[r2SCAN+rVV10] Sn2TaSe6 (space group C2/m): calculated E_gap with SO coupling = 0.00 eV
[r²SCAN] Mn5NiRh4 (space group P4/mmm): interband contribution to ε2 at 0.5 eV = 68, interband contribution to ε2 at 0.75 eV = 31, interband contribution to ε2 at 1 eV = 26, interband contribution to ε2 at 1.25 eV = 28, interband contribution to ε2 at 1.5 eV = 26, interband contribution to ε2 at 2 eV = 17
[r2SCAN+U+rVV10] C10H14MnO12 (space group C2/c): opposite-spin valence band edge below the VBM = 0.52 eV, conduction band edge splitting ΔEc between spin channels = 0.00 eV
[r²SCAN] HfRuPtCu (space group Pmmm): magnetic polarization J = 0.077 T, spin polarization P at the Fermi energy = -49 %
[r²SCAN] MnRh2IrS8 (space group P2/m): magnitude of the spin contribution to the manganese magnetic moment in the presence of SOC = 0.82 μ_B
[r2SCAN+U] CaMn2(P2O7)2 (space group P1): bulk-to-shear modulus ratio = 2.00, longitudinal sound velocity vL = 5.46 km/s, transverse elastic wave velocity vt = 2.99 km/s, Debye sound velocity vD = 3.33 km/s, ΘD = 409 K, minimum phonon thermal conductivity = 1.1 W m-1 K-1
[r²SCAN] Ba2RhIn (space group Amm2): reflectance at 450 nm = 53 %, reflectance at 550 nm = 49 %, reflectance at 633 nm = 53 %, reflectance at 650 nm = 53 %
[r2SCAN+rVV10] C7H6ClNO3S (space group P21/c): energy above the convex hull = 473 meV/atom, cohesion energy = 4.65 eV atom⁻¹, ρ_calc = 1.74 g/cm3
[r²SCAN] CaIrZnIn (space group C2/m): interband contribution to ε2 at 3 eV = 11, interband contribution to ε2 at 5 eV = 4.9
[HSE06] InGaHfCl6 (space group P312): calculated Eg (direct) = 3.75 eV, calculated E_gap with SO coupling = 3.51 eV, calculated SOC-corrected minimum direct gap = 3.69 eV
[r2SCAN+rVV10 shifted to the HSE06 gap] BaPb2P2 (space group R-3m): calculated blueshift of the absorption onset from the bandgap = 0.46 eV, threshold energy for direct absorption of 10 per micrometer = 1.68 eV, optical absorption coefficient for vertical transitions at a wavelength of 589 nm = 15 per μm, maximum theoretical PV efficiency for a 0.5-micrometer-thick absorber (direct absorption only) = 7.8 %
[r²SCAN] Cu3SbS4 (space group P-43m): asymmetry parameter of the electric field gradient at S = 0.00, magnitude of the S quadrupole coupling constant = 26.3 MHz, maximum sulfur nuclear quadrupole resonance (NQR) frequency = 13.1 MHz